Calculations on a vacancy on the Sn sublattice next to Ta on the Sn site in rutile tin dioxide (P4_2/mnm, No. 136) (charge -3, atom: Ta with 6 O at 1.83 to 2.15 Å, part of the defect) with HSE06 ΔSCF on r2SCAN geometries (remark: such values missed their lab check, which had only other elements; the frozen core may make Ta's shifts 10 to 20% too large) yield a Ta 4f core-level binding energy shift relative to substitutional Ta on the Sn site in charge state +1 of -2.33 eV.